Calculated properties

At the optB88-vdW on rev-vdW-DF2 geometries level, an ordered monolayer of the sulfonic acid C6H6O3S (R-SO3H → RSO3* + ½ H2, R = phenyl) on (111) face of bare aluminum (3.63 molecules per nm², 1 per cell) (remark: this kind of calculation missed its lab check; such changes were mostly too negative; noisy by about 0.05 eV; a thicker slab binds a little more weakly) shows a change in work function on coating of -1.46 eV.
According to HSE06, interstitial H in amorphous InGaZnO4 (mean over samples, Fermi level at the conduction band minimum, against ½H2) (remark: a learned potential made the glass; the activation energy is too high, to judge by measurements) has a lowest formation energy plus long-range migration barrier (charge +1) of 0.28 eV.
At the ωB97M-V//ωB97X-D3(BJ) level, the gas-phase abstraction Rh(EtCp)(chd) + OH → Rh(cyclo[C(CH2CH2)CHCHCHCH])(chd) + H2O (chd: 1,3-cyclohexadiene) (remark: this method missed its lab check on transition metals' reaction enthalpies) shows a reaction enthalpy at 298 K of -67.8 kJ/mol, a Gibbs energy of reaction at 100 °C and 1 bar of -72.8 kJ/mol, a Gibbs energy of reaction at 200 °C and 1 bar of -74.4 kJ/mol, a Gibbs energy of reaction at 300 °C and 1 bar of -76.1 kJ/mol and a Gibbs energy of reaction at 400 °C and 1 bar of -77.9 kJ/mol.
According to transition-state theory on r2SCAN+rVV10, an isolated In adatom at the A-type step (square microfacet) of Re(0001) (remark: this method missed its lab check on barriers) has a rate per path of descending the step by a hop (25 °C) of 1.1e+09 s⁻¹, a rate per path of descending the step by a hop (100 °C) of 4.3e+09 s⁻¹, a rate per path of descending the step by a hop (250 °C) of 2e+10 s⁻¹ and a rate per path of descending the step by a hop (400 °C) of 4.8e+10 s⁻¹.
According to PBEsol on HSE06 geometries, interstitial N next to Y incorporated on the Al sublattice (Nᵢ–Y_Al) in aluminum nitride (charge 0, spin 1/2, about Cs symmetry, nucleus: Y with 6 N at 2.16 to 2.86 Å, part of the defect, 2.28 Å from the atom with the most spin) has a net spin on the atom (in its Voronoi cell) of 0.044 electrons.
At the ωB97X-D3(BJ) level, the vapor-phase conversion of IrCl(CO)₂ and N₂O to IrOCl(CO)₂ and N₂ via oxygen transfer shows a Hirshfeld charge on the Ir in the first reactant of 0.11 e, a N-O distance (reacting bond in the second reactant) of 1.18 Å, a N-O Mayer bond order (reacting bond in the second reactant) of 1.74 and a Hirshfeld charge on the N at the reaction site in the second reactant of 0.22 e.
According to r2SCAN+rVV10, free-standing monolayer h-BN with a Stone-Wales defect and one adsorbed Ru atom (where it lands from above, in a periodic sheet of 72 atoms) (remark: the atom heals the defect) has a highest filled level relative to the vacuum (on the atom's side) of -4.57 eV.
According to ωB97M-V/C-PCM//B3LYP-D4, the aqueous reaction Br2 + AlCl2(SbH2)(H2O) → SbH2Br + AlBrCl2(H2O) (undissociated molecules at 1 mol/L in pure water, no explicit solvent) (remark: checked against only a few measurements) has a Gibbs energy of reaction at 25 °C of -283.2 kJ/mol.
According to DD-PBE0 on r2SCAN geometries, interstitial Ti in amorphous LaAlO₃ (charge +1, mean over cells) (remark: not checked against measurements; a learned potential made the glass; charge or spin leaves the guest in some cells; an electronic state is unsure) has a barrier to migrate 10 Å from its lowest site of 2.98 eV.
At the PBEsol ΔSCF on r2SCAN+rVV10 geometries level, a surface Ir atom (bonded to 9 Ir, and to N of the adsorbate; 0.1 Å above the adsorbate-free surface's top heavy atom; one of 3 alike) beside the adsorbed product of the step Ti(NMe2)3* → Ti(NMe2)2* + NMe2* (earlier: Ti(NMe2)4 dissociates at its bond to NMe2) on bare Ir(111) (coverage 0.98 per nm²) (remark: its lab check passed, but had no case like this; the product may have lower forms) shows a core-level Ir 4f7/2 binding energy (from the Fermi level, calibrated to one measured line) of 60.71 eV and a core-level Ir 4f7/2 binding-energy shift (relative to the substrate's own line) of -0.10 eV.
According to LAK on r2SCAN geometries, an O atom (bonded to 1 In and 2 Ga at 1.86 to 2.06 Å) in amorphous In-Ga-Zn oxide (In:Ga:Zn = 1:4:1) (defect-free, quenched sample 3) (remark: such values missed their lab check; a learned potential made the glass) has a quadrupole coupling C_Q of ¹⁷O of 3.87 MHz.
At the B2GP-PLYP-D3(BJ)//ωB97X-D3(BJ) level, the gas-phase ion-pair formation e⁻ + LaPhCl2 → LaPhCl⁺ + Cl⁻ + e⁻ (remark: not checked against measurements) shows a thermochemical threshold energy at 0 K of 7.11 eV.
At the rev-vdW-DF2 level, PF₃ on δ-Ni₂Si(100) in the b < a < c setting, Ni-terminated, precovered with SiCl (8.6 nm⁻²) (1.05 nm² cell) (remark: this method missed its lab check on clean surfaces; the layer rearranges into a lower form than its reference) shows an adsorption energy (negative if bound) of -0.15 eV.
At the rev-vdW-DF2 level, the reaction SiIN(CH₃)₂* → N(CH₃)₂* + SiI* on Mo/Si-terminated tetragonal MoSi₂(110) (remark: not checked against measurements; an adsorbate has partly split) shows a reaction energy (each species adsorbed separately) of 0.32 eV.
At the transition-state theory on r2SCAN+rVV10 level, the reaction GeH4(g) + Cl* → GeH3* + HCl(g) (exchange with a surface group; the two bonds swap partners) at a surface Ge atom on Cl-terminated Ge(001)-(2×1) (2.56 nm² cell) (remark: not checked against measurements) shows a log10 of the rate of crossing the barrier in s⁻¹ (from the gas at 1 Torr, per free site, 300 °C) of -8.3, a log10 of the rate of crossing the barrier in s⁻¹ (from the gas at 1 Torr, per free site, 400 °C) of -6.6 and a log10 of the rate of crossing the barrier in s⁻¹ (from the gas at 1 Torr, per free site, 500 °C) of -5.3.
At the rev-vdW-DF2 level, Zn_ad on free-standing ML 2H-MoS₂ (remark: not checked against measurements) shows a binding energy of the free neutral atom to the sheet (positive if bound) of 0.16 eV.
At the PBEsol level, tetragonal pentamolybdenum trisilicide [I4/mcm, No. 140] (W5Si3-type structure, in shear on (110) along [001], other stresses relaxed) (remark: the same calculation in r2SCAN missed its lab check) shows an ideal shear strength (first peak of the true stress) of 17.0 GPa.
According to HSE06, a Cu interstitial next to Lu incorporated on the Hf sublattice (Cuᵢ–Lu_Hf) in m-hafnium oxide (charge +1, spin 1/2, about C1 symmetry, nucleus: O with 1 Cu at 1.91 Å, 2 Hf at 2.11 to 2.18 Å and 1 Lu at 2.25 Å, 1.91 Å from the atom with the most spin) has a net p spin on the atom (in its PAW sphere) of 0.077 electrons.
According to r²SCAN, an In atom (bonded to 5 O; 3.88 Å from the defect) at an O vacancy holding one H (charge +1; as H on metal; the missing O was bonded to 1 In and 2 Ga; nearest metals Ga at 1.9 Å, Ga at 2.5 Å, In at 2.6 Å, In at 2.9 Å and Ga at 3.6 Å) in amorphous In-Ga oxide (In:Ga = 2:1) (remark: not checked against measurements; a learned potential made the glass; without the cell's charged background, about 0.2 eV higher per unit of positive charge; with the core hole its sign may differ) has an initial-state In 1s binding-energy shift (relative to its element's mean in the defect-free film) of 0.06 eV and an initial-state In 1s binding-energy shift (relative to the same atom without the defect) of -0.11 eV.
At the PBEsol level, Ge at the Σ11 (113)[11̄0] symmetric tilt grain boundary of fcc Rh (one solute atom per 0.84 nm²) (remark: only its sign in r2SCAN was checked against measurements) shows a Rice-Wang change in the work of separation per solute atom (negative if embrittling) (solute left where the cleavage finds it) of -1.03 eV.
According to LAK on r2SCAN geometries, an O atom (of a hydroxyl; neighbours Zn at 1.97 Å (which has 4 O), Zn at 2.02 Å (4 O), Zn at 2.14 Å (4 O); H at 0.969 Å; 0.97 Å from the defect) at interstitial H (charge -1; as a hydroxyl; nearest metals Zn at 2.5 Å, Zn at 2.6 Å, Zn at 2.7 Å, Zn at 2.8 Å and Zn at 2.9 Å) in amorphous oxide of In and Zn in the atomic ratio 1:2 (remark: such values missed their lab check; a learned potential made the glass; it may ionize in a larger cell; metals trap two of the electrons, and in HSE06 such forms are almost never as stable as charge +1; includes a lasting rearrangement of the glass) has a quadrupole coupling C_Q of ¹⁷O of -7.11 MHz and a field-gradient asymmetry η of 0.10.
At the TASK level, the C interstitial near the SiO₂/4H-SiC(112̄0) interface (0.7 Å into the 4H-SiC from interface 2, bonded to 1 C + 3 Si at charge +2, bonded to 1 C + 3 Si at charge -2) (remark: one site in one model; includes a wider rearrangement of the stack; the defect moves or rebonds away from this site; not converged with the cell's size; the same calculation in HSE06 missed its lab check) shows a transition level above valence band of 4H-SiC (0/-2) of 2.05 eV.
According to PBEsol, the non-close-packed step running along [11̄00] on the (0001) surface of hexagonal titanium [P6₃/mmc, No. 194] (unreconstructed, one layer high, from the vicinal (1 1 -2 11) surface with terraces 8.0 Å wide, mean of two alternating steps, mean over the Ti atoms with 6 neighbours within 3.41 Å) has an outward displacement from the bulk site (normal to the vicinal surface) of -0.20 Å, a mean change in its bond lengths from the bulk of -3.3 % and a centre of its occupied d states (relative to the Fermi level) of -0.90 eV.
According to DD-PBE0 on HSE06 geometries, a Cu interstitial next to Ca incorporated on the Al sublattice (Cuᵢ–Ca_Al) in α-alumina (charge +2, spin 1, about C1 symmetry, nucleus: Al with 6 O at 1.80 to 1.99 Å and 1 Cu at 2.27 Å, 2.27 Å from the atom with the most spin) has a quadrupole coupling eQVzz/h of ²⁷Al of -1.09 MHz and a net spin on the atom (in its Voronoi cell) of -0.007 electrons.
According to RPBE ΔSCF on r2SCAN+rVV10 geometries, a surface Cu atom (bonded to 9 Cu, and to Cl and Ta of the adsorbate; 0.1 Å above the adsorbate-free surface's top heavy atom; one of 3 alike) beside the adsorbed product of the step TaCl5 → TaCl4* + Cl* on clean (111) surface of copper (coverage 1.14 per nm²) (remark: its lab check passed, but had no case like this; the product may have lower forms) has a core-level Cu 2p3/2 binding energy (from the Fermi level, calibrated to one measured line) of 932.64 eV and a core-level Cu 2p3/2 binding-energy shift (relative to the substrate's own line) of -0.17 eV.
At the harmonic transition-state theory on rev-vdW-DF2 level, the reaction HCHO* → HCO* + H* on Al/Cu-terminated θ-CuAl2(101) (remark: this method missed its lab check on barriers) shows a log10 of the forward rate constant in s⁻¹ (200 °C) of 3.5, a log10 of the forward rate constant in s⁻¹ (300 °C) of 5.2, a log10 of the forward rate constant in s⁻¹ (400 °C) of 6.4 and a log10 of the reaction probability per collision from the gas (300 °C) of 0.0.
According to DD-r2SCAN + one-dimensional multiphonon theory with HSE06 coupling, Fe incorporated on the Al sublattice (Fe_Al) in rhombohedral perovskite lanthanum aluminate (net spin 5 μB at charge 0 and 4 μB at charge -1) (remark: from an extrapolated curve; other routes probably dominate; depends on where the coupling is taken; such values missed their lab check badly, and real capture can be far faster) has a direct multiphonon capture cross-section at 300 K (electron capture at charge 0) of 2.3e-19 cm².
At the PBEsol on r2SCAN+rVV10 geometries level, a free-standing (011) film of 6 cation layers cut from polar orthorhombic (Pca21) ZrO2 (polar axis c, with 1 × (OH⁻ added on the positive face and H⁺ added on the negative face) per 38 Å² cell) (remark: not checked against measurements; the bare film is only metastable) shows an energy change from the bare film (per pair of charges put on the faces, taking up H2O, negative if favorable) of -2.889 eV.
According to rev-vdW-DF2, Pt(CH3)2(cod) adsorbed on Pt(111) (cod: 1,5-cyclooctadiene) has a zero-point energy change on adsorption of -0.03 eV, a net Bader charge on the adsorbate of 0.49 e, a work function change on adsorption (one adsorbate per 1.69 nm²) of -1.31 eV and a highest harmonic wavenumber of the adsorbate of 3051 cm-1.
At the binary-encounter-Bethe (BEB) theory on G0W0 levels//ωB97X-D3(BJ) level, gaseous Al(NEt2)2 (name: bis(diethylamido)aluminium) (remark: not checked against measurements) shows an electron energy at the peak of the ionization cross section of 70 eV.
At the ωB97M-V/C-PCM//B3LYP-D4 level, the Si-Si bond of the silicon native-oxide cluster model SiH(OSiH₃)(SiH₃)-SiH₃ undergoing oxidation by H₂O₂ plus HF in aqueous solution (3 further explicit waters, etchant at 1 mol/L, its parts already together, multistep oxidation) (remark: this method missed its lab check; in ωB97M-V/SMD it lies below a neighboring minimum, so is no barrier from that side) shows a Gibbs energy of the first transition state relative to the separated reactants (Si-O forms and 2 H transfers, 25 °C) of 81.7 kJ/mol.
According to rev-vdW-DF2, a bilayer of ZrSSe (S-Zr-Se from the bottom) on ZrSSe (Se-Zr-S from the bottom) in AcB CaB stacking (sites lettered from the bottom, anions in capitals) (remark: not checked against measurements) has a valence band maximum relative to the vacuum above of -6.002 eV and a conduction band minimum relative to the vacuum above of -5.404 eV.